Computed values

compound  symmetry  system  theory  r2SCAN BTE lattice thermal conductivity along c at 300 K [W/mK]
YTa3O9  P21/m  temperature: 300  r²SCAN  6.48